| formula | symmetry | method | remark | electron effective mass [m0] |
|---|---|---|---|---|
| K4Be4AsP3 | Imm2 | DFT-LDA | doubtful | 0.41 |
| Mg2Zn3O5 | I-4m2 | mBJ | - | 0.41 |
| InSnI2Br | Cm | r2SCAN meta-GGA | - | 0.41 |
| Sc2InAlN4 | P2/m | DFT-LDA | - | 0.48 |
| Ba3O2S | P-3m1 | DFT-LDA | - | 0.48 |
| Cs2K3LiF6 | C2 | MS0 | - | 0.61 |
| Na2Ga2SeTe3 | C2 | DFT-LDA | - | 0.18 |
| KMgVO4 | Cmcm | r2SCAN meta-GGA | - | 4.94 |
| NaHgI3 | C2/m | DFT (PBEsol) | - | 0.29 |
| ScAlO3 | R-3c | WC | - | 2.16 |
| KLi2AsS4 | I-42m | r2SCAN meta-GGA | - | 0.61 |
| Ba2TeI2 | R-3m | optB88-vdW | - | 0.67 |
| LaYAg2Te4 | P21 | HISS | - | 0.52 |
| CsLaSe2 | P-3m1 | WC | - | 0.64 |
| Ga2S5 | C2/m | rVV10 | - | 0.29 |
| Rb2NaLiTe2 | P-4m2 | DFT (PBEsol) | - | 0.22 |
| KGaAsH | P3m1 | HLE16 | - | 0.13 |
| MgHg2BeZn2S6 | Cm | r2SCAN meta-GGA | - | 0.21 |
| RbNaSn2Cl6 | R3 | SG4 | - | 0.96 |
| NaIrS2 | R-3m | r2SCAN meta-GGA | - | 0.40 |
| BeZnTe2 | Pmc21 | MN12-L | doubtful | 0.32 |
| Rb4SeTe | R-3m | vdW-DF3-opt1 | - | 0.29 |
| HgInI | F-43m | DFT-LDA | - | 0.25 |
| Li3HF2 | Immm | DFT (PBEsol) | - | 0.84 |
| KTaF6 | Fm-3m | HSE06 hybrid DFT | doubtful | 7.16 |
| Mo3WO12 | Pm | r2SCAN meta-GGA | - | 0.44 |
| CsRbH2Br4 | I422 | PBEsol+D3 | - | 0.35 |
| RbBrF2 | R-3m | r2SCAN meta-GGA | - | 1.16 |
| GaAl4P2As3 | R3m | r2SCAN meta-GGA | - | 0.34 |
| NaCd2GaO4 | I-42m | WC | doubtful: it relaxed to a cell whose proportions differ from the given one's by over 8% | 0.18 |
| Mg2Cd2ZnTe5 | R3m | DFT (PBEsol) | - | 0.10 |
| MgZnSe2 | P3m1 | MVS | - | 0.20 |